DFT results

## LuScN₂ (#12)
DFT-PBEsol results
B_0: 196 GPa

## ordered K₁.₅Rb₀.₅GeAs₂ (#8), +2% uniaxial strain along [100], other dimensions held
DFT-r2SCAN results
remark: without LO-TO splitting
top zone-centre optical mode: 269 1/cm

## δ-Pd₂Al₃, at 1.5 GPa
DFT-HSE06 results
lowest zone-centre optic mode frequency (negative when imaginary): 151.7 1/cm

## Ga₂At₃ (#141), -1.5% biaxial strain in the (110) plane
DFT-r2SCAN results
lattice strain perpendicular to the (110) planes: 1.454 %

## TiAl₃ (#47)
DFT-r2SCAN results
atomic volume: 16.0 Å^3/atom

## SnMgSSe (P-4m2)
PET-OMAD-S (machine-learned potential) results
atomic volume: 29.4 Å^3/atom

## Mg₃AlGaSe₆ (#160), +1.5% uniaxial strain along [1-100]
HISS+SOC results
theoretical electronic band gap: 0.72 eV

## MgYAg₂ (#123)
DFT-HSE06 results
theoretical electronic band gap: 0.00 eV

## ordered Ta₀.₂₅Nb₀.₇₅As (#5)
PET-OMat-S (machine-learned potential) results
VRH shear modulus G: 88.10 GPa
E_Hill: 224.3 GPa
maximum zone-centre phonon frequency ω_max of the modelled cell: 280.4 1/cm
formation energy referenced to the I41md phases of TaAs and NbAs: 1.258 meV per atom
Poisson's ratio ν_H in the Hill approximation: 0.273
longitudinal acoustic velocity (polycrystalline average): 5.649 km s⁻¹

## TiAlN₂ (#141)
PET-OMat-S (machine-learned potential) results
enthalpy of formation: -1.39 eV per atom

## ordered Cs₀.₅K₀.₂₅Rb₀.₂₅CaSb (#107), -0.5% uniaxial strain along [100]
DFT-r2SCAN results
low-frequency dielectric constant: 11.1

## ordered LiInS₁.₅Se₀.₅ (#5)
PET-OMat-S+D3(BJ) (machine-learned potential) results
enthalpy of formation: -1.00 eV per atom